Computed values

## TaPt2SSe5 (P3m1), at 2 GPa
r2SCAN+D3(BJ) results
remark: without LO-TO splitting
highest optical phonon frequency at Γ: 331 cm-1